Simulation summary

4H-silicon carbide (space group P63mc), Pb dopant on a Si site, 4H polytype, Si(h) site, q = 0, defect concentration 1×10²⁰ cm⁻³ | r²SCAN + T-matrix and Boltzmann transport (remark: this method missed its lab check) | 300 K lattice thermal conductivity k⊥c 143 W/(m·K) | κph(300 K) along c 125 W/(m·K)
rutile tin dioxide, Nb dopant on a Sn site, +1 charge state, 1 × 10²⁰ defects per cm³, excluding scattering by free carriers, isotropic average | PBEsol (partly with r²SCAN force constants) + T-matrix and Boltzmann transport (remark: the same calculation in r2SCAN missed its lab check on dopants that give free carriers; the defect's scattering is probably a little low; the change in the bonds probably reaches beyond the atoms calculated) | lattice contribution to thermal conductivity at room temperature including boundary scattering with Lb = 20 nm 9.86 W/(m·K) | lattice contribution to thermal conductivity at room temperature including boundary scattering with Lb = 100 nm 17.8 W/(m·K) | lattice contribution to thermal conductivity at room temperature including boundary scattering with Lb = 1000 nm 27.0 W/(m·K)
m-hafnium oxide, C dopant on a Hf site, uncharged, C shifted off its lattice site, akin to an interstitial next to a vacancy, mean over directions | r²SCAN + T-matrix and Boltzmann transport (remark: this method missed its lab check; the host's anharmonic force constants fit less well than usual) | 300 K lattice thermal conductivity at a defect density of 1E17 cm-3 13.0 W/(m·K) | lattice component of the thermal conductivity at room temperature with 1 × 10¹⁸ defects per cm³ 13.0 W/(m·K) | κL at room temperature with 1 × 10¹⁹ defects/cm³ 12.4 W/(m·K) | κph (T = 300 K, N_def = 1 × 10²⁰ cm⁻³) 9.42 W/(m·K) | 300 K lattice thermal conductivity at a defect density of 1E21 cm-3 4.38 W/(m·K)
β-Ga2O3 (space group C2/m), In on Ga's site, octahedral Ga site, neutral, 1e20 defects/cm³, averaged over directions | r²SCAN + T-matrix and Boltzmann transport (remark: this method missed its lab check) | lattice contribution to thermal conductivity at room temperature including boundary scattering with Lb = 20 nm 5.74 W/(m·K) | lattice contribution to thermal conductivity at room temperature including boundary scattering with Lb = 100 nm 9.21 W/(m·K) | lattice contribution to thermal conductivity at room temperature including boundary scattering with Lb = 1000 nm 13.9 W/(m·K)
alpha-Al2O3 (space group R-3c), interstitial H, charge +1, no free-carrier scattering, 1e20 defects/cm³ | r²SCAN + T-matrix and Boltzmann transport (remark: this method missed its lab check on dopants that give free carriers; the defect's scattering is probably a little low) | 300 K lattice thermal conductivity k⊥c 35.9 W/(m·K) | κph(300 K) along c 37.2 W/(m·K)
BN (space group F-43m), Mg on B's site, charge -1, no free-carrier scattering, 1e20 defects/cm³ | HSE06 (partly with r²SCAN force constants) + T-matrix and Boltzmann transport (remark: the same calculation in r2SCAN missed its lab check on dopants that give free carriers) | lattice thermal conductivity at room temperature with defect scattering from the mass difference only 640 W/(m·K)
indium phosphide, Al dopant on an In site, uncharged defects, concentration 1×10^20 cm^-3 | PBEsol (partly with r²SCAN force constants) + T-matrix and Boltzmann transport (remark: the same calculation in r2SCAN missed its lab check) | lattice contribution to thermal conductivity at room temperature including boundary scattering with Lb = 20 nm 3.71 W/(m·K) | lattice contribution to thermal conductivity at room temperature including boundary scattering with Lb = 100 nm 8.33 W/(m·K) | lattice contribution to thermal conductivity at room temperature including boundary scattering with Lb = 1000 nm 17.7 W/(m·K)
c-boron arsenide, Be dopant on a B site, defect charge -1, carrier-phonon scattering not included | PBEsol (partly with r²SCAN force constants) + T-matrix and Boltzmann transport (remark: the same calculation in r2SCAN missed its lab check on dopants that give free carriers) | 300 K lattice thermal conductivity at a defect density of 1E17 cm-3 1250 W/(m·K) | lattice component of the thermal conductivity at room temperature with 1 × 10¹⁸ defects per cm³ 1180 W/(m·K) | κL at room temperature with 1 × 10¹⁹ defects/cm³ 812 W/(m·K) | κph (T = 300 K, N_def = 1 × 10²⁰ cm⁻³) 286 W/(m·K) | 300 K lattice thermal conductivity at a defect density of 1E21 cm-3 98.8 W/(m·K)